Computed values

According to r2SCAN meta-GGA, the (001) surface of AgZn2GaSe4 in Pm (ending in AgSe over GaSe) has a work function of 4.92 eV.
At the r2SCAN meta-GGA level, Ti₅O₉(001) in P1̄ (top layer O, then Ti₂O and O) shows a work function of 3.62 eV.
At the r2SCAN meta-GGA level, In₂ZrSc(100) in P4/mmm (top layer 2 In, then ScZr) shows a work function of 4.16 eV.
According to r2SCAN+rVV10, SnBaSb₂(101) in I4/mcm (top layer Sb, then BaSn) has a work function of 3.72 eV.
According to r2SCAN meta-GGA, Ga₃Co₅(110) in Cmmm (top layer CoGa, then CoGa and 2 Co) has a work function of 4.52 eV.
At the r2SCAN meta-GGA level, PtMgLa(112̄0) in P6̄2m (top layer 2 Mg, then 3 Pt) shows a work function of 3.33 eV.
At the r2SCAN meta-GGA level, AgCu₄Ho(100) in F4̄3m (top layer a half-occupied layer of Cu, then Ho) shows a work function of 3.70 eV.
According to r2SCAN meta-GGA, the (112) surface of SrMgGa3 in I-4m2 (ending in Ga over SrMgGa) has a work function of 3.77 eV.